compound; symmetry; theory; rigidity modulus [GPa]; elastic modulus [GPa]
CrNiGe; Pnma; r²SCAN; 56; 148
Eu2VO4; I4/mmm; r2SCAN+rVV10; 80; 209
GdRhPdSn; F-43m; PBE; 22.7; 64
Eu4I5Br3; Pm; r2SCAN+rVV10; 13; 36